Calculated properties

compound; case; method; remark; result
thermal ALD of Mo on Mo(321) from MoOCl4, then Al(CH3)3; doses: 10 Pa for 2 s then 100 Pa for 10 s, with 5 s purges; a mean-field microkinetic model on r2SCAN+rVV10//rev-vdW-DF2 (worse than guessing on published processes); "this model missed its lab check; every site acts as a step edge in the model; saturation is unsure, as dense layers rebuild the surface; no growth of Mo, with solid MoO2 favoured; that may be false, as this functional puts deposition too far uphill"; "net per-cycle Mo growth at 100 °C 0.00 atoms/nm²; net per-cycle Mo growth at 200 °C 0.00 atoms/nm²; net per-cycle Mo growth at 300 °C 0.00 atoms/nm²; net per-cycle Mo growth at 400 °C 0.00 atoms/nm²"
Mo(CO)6/Si2Cl6/H2 thermal ALD of Mo3Si (dosed in that order) on Si-terminated Mo3Si(110); doses: 10 Pa for 2 s then 100 Pa for 10 s then 100 Pa for 10 s, with 5 s purges; a mean-field microkinetic model on RPBE//rev-vdW-DF2 (worse than guessing on published processes); "this model missed its lab check; growth from the precursor alone may be false; the model has no sink for the precursor's carbon, so any that stays limits growth; no growth of Mo3Si; that may be false, as this functional puts deposition too far uphill"; "net per-cycle Mo growth at 100 °C 0.00 atoms/nm²; net per-cycle Si growth at 100 °C 0.00 atoms/nm²; net per-cycle Mo growth at 200 °C 0.00 atoms/nm²; net per-cycle Si growth at 200 °C 0.00 atoms/nm²; net per-cycle Mo growth at 300 °C 0.00 atoms/nm²; net per-cycle Si growth at 300 °C 0.00 atoms/nm²"
thermal-mode ALD of MoSi2, step 1 MoBr4, step 2 SiH3CH3, on the Si-terminated tetragonal MoSi2(112) growth surface; doses: 10 Pa for 2 s then 100 Pa for 10 s, with 5 s purges; a mean-field microkinetic model on rev-vdW-DF2 (worse than guessing on published processes); "this model missed its lab check; growth from the precursor alone may be false; some by-products' volatility is assumed; saturation is unsure, as dense layers rebuild the surface; no growth of MoSi2, with solid C favoured; that may be false, as this functional puts deposition too far uphill"; "net per-cycle Mo growth at 100 °C 0.00 atoms/nm²; net per-cycle Si growth at 100 °C 0.00 atoms/nm²"